Compound, Symmetry, Theory, Shear modulus [GPa], Young's modulus [GPa]
NaLaMgTeO6, P21, PBEsol, 65, 166
tetragonal Li2SrGeO4, I-42m, r2SCAN, 51, 129
monoclinic Ba3Pt2O7, Cc, r2SCAN, 33, 86
triclinic Li3CuMgBeAl4Se2S8, P1, r2SCAN, 27, 71
tetragonal CsHf2Sb2N, P4/mmm, r2SCAN, 34, 81
tetragonal ThZnSbN, P4/nmm, r2SCAN+rVV10, 38, 97
tetragonal NbSn2, I4/mcm, r2SCAN, 56, 143
tetragonal RbNaAgSbSe4, I-4, r2SCAN+rVV10, 10, 27
trigonal Li6BaCa3P2N8, P-3m1, r2SCAN, 63, 149
triclinic Ni3Al4O9, P-1, r2SCAN, 111, 281
monoclinic Mg(BF4)2, C2/m, r2SCAN+rVV10, 24, 54
orthorhombic Zn2Pd2W3MoS16, Cmm2, r2SCAN+rVV10, 7, 19